Simulation summary

Q: What does r2SCAN on HSE06 geometries give for Sc on Zr's site in monoclinic ZrO2 (space group P21/c) (charge 0, spin 1/2, about C1 symmetry, nucleus: O with 2 Zr at 2.02 to 2.13 Å and 1 Sc at 2.06 Å, 2.79 Å from the atom with the most spin) (remark: a lower, rearranged state exists; in a test radical the isotropic part was over 25% off the all-electron value)?
A: The isotropic hyperfine parameter a for ¹⁷O is -7.57 MHz and the ¹⁷O anisotropic HFCC A_aniso (A∥ = A_iso + 2A_aniso) is -7.32 MHz.